Simulation summary

Within rev-vdW-DF2, SrBi2S4 [R3m, #160] (R3m ordered phase, 10% dissimilar pairs) is found to have an energy relative to the R-3m order with 40% unlike pairs of 100.9 meV/atom.